DFT results

Formula, Space group, Theory, "Calculated abs(E_g,opt − 4.4 eV) [eV]"
ScHS2, Cmc21, derived from G0W0 with the Bethe-Salpeter equation (from r2SCAN), 1.77
Y(BH4)Br2, Imm2, derived from G0W0 with the Bethe-Salpeter equation (from r2SCAN), 0.49
NaMg2PCl2, P-3m1, derived from G0W0 with the Bethe-Salpeter equation (from r2SCAN), 0.58
MgP2H4, I-4m2, derived from G0W0 with the Bethe-Salpeter equation (from r2SCAN), 0.22